activated complex in the gas-phase protolytic reaction between RuCl3F and HF that yields RuCl2F2 and HCl, quintet path by ωB97X-D3(BJ) → length of the breaking Ru–Cl bond 2.55 angstrom, order of the breaking ruthenium-chlorine bond from Mayer analysis 0.60, length of the breaking H–F bond 1.24 angstrom, order of the breaking hydrogen-fluorine bond from Mayer analysis 0.34, bond-forming Ru···F distance 2.01 angstrom, Mayer bond index for the forming Ru-F bond 0.49
homogeneous gas reaction in which RuHCl3 and SiH4 swap ligands to yield RuH2Cl2 and SiH3Cl by ωB97X-D3(BJ) (remark: a ground state's spin is unsure) → reacting Ru-Cl bond length in reactant 1 2.16 angstrom, BO_Mayer(Ru–Cl) of the reacting bond in reactant 1 1.07, Hirshfeld charge q_Ru in reactant 1 0.44 e